Zn<sub>5</sub>CdS<sub>2</sub>SeTe<sub>3</sub> (Cm, no. 8)
functional: DFT-HSE06
energy of mixing from Cd6S2SeTe3 and Zn6S2SeTe3 in the Cm structure: -5.689 meV/atom

Rb<sub>2</sub>TiF<sub>5</sub>(010) surface (Immm, no. 71), 15.8 Å thick
functional: DFT-HSE06
net moment: 0.12 μB/atom

HfZr<sub>2</sub>SnSe<sub>8</sub> (P-3m1, no. 164), neutral tin-on-hafnium antisite (Sn<sub>Hf</sub>), 48-atom supercell
functional: SG4
calculated gap between filled and empty levels: 0.000 eV

CdHg2STe2 (Imm2), (100) surface, 11.2 Å film
functional: PET-OMat-S (machine-learned potential)
surface energy: 0.14 J/m2